| Crystal | Case | Theory | Remark | Result |
|---|---|---|---|---|
| solid Os(C14H15)(C5Me5) (C14H15 has SMILES Cc1c2c(c(C)[c-]3cccc13)CCC2) | molecular solid, space group: P-1, formula units per primitive cell: 2, packing: hypothetical, from the Ru analog | r2SCAN-D4//rev-vdW-DF2 | the same calculation in rev-vdW-DF2 missed its lab check on differences between like compounds; melting and decomposition are ignored; this method overstates metal-organics' vapor pressures, on average over tenfold | log10(p_vap/Pa) at 25 °C -3.0; log10(p_vap/Pa) at 125 °C 2.1; log10(p_vap/Pa) at 175 °C 3.8; log10(p_vap/Pa) at 225 °C 5.2; temperature for a sublimation pressure of 1 Torr 398 K |
| Os(CO)4Cl2(cr) | molecular solid, space group: C2/c, formula units per primitive cell: 2 | r2SCAN-D4//rev-vdW-DF2 | the same calculation in rev-vdW-DF2 missed its lab check on differences between like compounds; melting and decomposition are ignored; this method overstates metal-organics' vapor pressures, on average over tenfold | log10(p_vap/Pa) at 0 °C -1.1; log10(p_vap/Pa) at 25 °C 0.3; log10(p_vap/Pa) at 50 °C 1.5; log10(p_vap/Pa) at 100 °C 3.4; temperature for a sublimation pressure of 1 Torr 339 K |